## InGaZnO4 in a low-density amorphous state at 5.53 g/cm³, O atom (neighbours Ga at 1.82 Å (which has 4 O), Zn at 1.91 Å (3 O), Zn at 2.04 Å (5 O); 3.03 Å from the defect) at an O vacancy holding one H (charge -1; as H on metal; the missing O was bonded to 3 In and 1 Zn; nearest metals Zn at 2.1 Å, In at 2.3 Å, In at 2.5 Å, In at 2.5 Å and In at 2.8 Å)
LAK ΔSCF on r2SCAN geometries results
remark: not checked against measurements; a learned potential made the glass; it may ionize in a larger cell; metals trap two of the electrons, and in HSE06 such forms are almost never as stable as charge +1; without the cell's charged background, about 0.2 eV higher per unit of positive charge
O 1s core-level shift (CLS) from the mean O binding energy in the pristine film: -0.63 eV

## Cu adatom at a close-packed Pt(100) step
RPBE results
remark: the same calculation in r2SCAN+rVV10 missed its lab check on barriers
terrace hopping barrier, upper terrace: 0.667 eV
diffusion barrier for hopping along the lower step edge: 0.490 eV
hopping barrier for interlayer transport down the step, measured from the upper-edge site: 0.687 eV
Ehrlich–Schwoebel barrier for hopping (step-descent saddle energy minus terrace saddle energy): 0.039 eV
activation energy for step descent via the exchange mechanism, starting at the upper edge: 1.019 eV
E_ES (exchange), descent saddle relative to terrace saddle: 0.371 eV

## amorphous mixed oxide of indium, gallium and zinc in the atomic proportions 1:1:2, In atom (bonded to 5 O; 2.70 Å from the defect) at interstitial H (charge +1; as a hydroxyl; nearest metals Ga at 2.5 Å, Zn at 2.6 Å, Ga at 2.7 Å, In at 2.7 Å and In at 2.8 Å)
r2SCAN results
remark: such values missed their lab check, which had only other elements; a learned potential made the glass; includes a lasting rearrangement of the glass
QCC C_Q for In-115: 299 MHz
electric-field-gradient (EFG) asymmetry η: 0.57

## perovskite superlattice with BaTiO3 and BaSnO3 layered parallel to the (110) plane, 1 cation planes alternating with 1, at zero stress, P4mm space group, pseudo-cubic axes ordered a ≤ b
LDA results
remark: the same calculation in r2SCAN+rVV10 missed its lab check
soft-mode frequency (E ∥ a): 102 1/cm
b-axis soft-mode frequency: 102 1/cm
wavenumber of the soft transverse optical phonon polarised along c: 141 1/cm
relative weight of the soft mode in the phonon part of the permittivity (E ∥ a): 0.19
soft-mode share of the b-axis lattice permittivity: 0.19
soft-mode fraction of the ionic dielectric constant along c: 0.30

## Si52N56H16 supercell representing Si-rich amorphous SiN:H with 13 at% H, one N2 molecule, guest stationary in the most stable position of one cell, its centre 2.09 Å from the nearest atom of the empty glass, nearest guest–host pair N–H at 2.23 Å
r2SCAN+rVV10 results
remark: the glass is a bond-switching model; for the intact gas, which may also react with the glass
highest harmonic frequency of the guest (host atoms fixed): 2460 1/cm
2nd highest harmonic frequency of the guest (host atoms fixed): 210 1/cm
rigid-host harmonic frequency ω of guest mode 3 (in descending order of frequency): 200 1/cm
4th highest guest harmonic frequency in the frozen-host approximation: 180 1/cm
5th highest guest harmonic frequency in the frozen-host approximation: 130 1/cm
6th highest guest harmonic frequency in the frozen-host approximation: 70 1/cm

## C on O's site in a stack of amorphous Al2O3 between Ru(0001) electrodes, 8.7 Å from the electrode's outer plane at interface 1, in the amorphous Al2O3, at a site bonded to 3 Al, 10.5×10¹³ per cm²
LAK results
remark: one site in one model; the defect moves or rebonds away from this site; includes another atom's leaving its site
q at E_F of the electrode: 0.00 e
defect-to-electrode electron transfer (Bader charge analysis): 0.06
Bader partial charge of C: -1.82 e

## zinc-blende AlP (F-43m), interstitial Ni, neutral, 1e20 defects/cm³
r2SCAN + T-matrix and Boltzmann transport results
remark: this method missed its lab check; rough, as an atom is too loosely held to be harmonic
average rate of phonon scattering by defects at 1 THz: 1.1 ns⁻¹
average rate of phonon scattering by defects at 1.5 THz: 170 ns⁻¹
average rate of phonon scattering by defects at 2 THz: 4.8 ns⁻¹
average rate of phonon scattering by defects at 3 THz: 11 ns⁻¹
average rate of phonon scattering by defects at 4 THz: 57 ns⁻¹
average rate of phonon scattering by defects at 6 THz: 38 ns⁻¹

## interstitial Si near the interface of SiO2 on Si3N4, 2.4 Å into the amorphous Si3N4 from interface 1, bonded to 2 N + 1 O + 1 Si at charge +2, bonded to 2 N + 1 Si at charge -2
TASK results
remark: one site in one model; shallow levels aren't counted; includes a wider rearrangement of the stack; the defect moves or rebonds away from this site; its depth differs with its charge
stable charge state at the VBM of amorphous Si3N4: 2 e
q at E_F = E_CBM of amorphous Si3N4: -2 e